Simulation summary

crystal & symmetry & method & electronic part of the relative permittivity at the r²SCAN level \\
\hline
rhombohedral ordered Mg$_{0.75}$Hg$_{0.25}$Te & R3m & r²SCAN & 6.43 \\
KAgTe & P4/nmm & r²SCAN & 5.94 \\
tetragonal Mg$_{16}$TiSn$_{7}$Ge$_{8}$P$_{32}$ & I-4 & r²SCAN & 8.43 \\
monoclinic Cu$_{2}$CdSiTeSe$_{3}$ & Cm & r²SCAN & 9.08 \\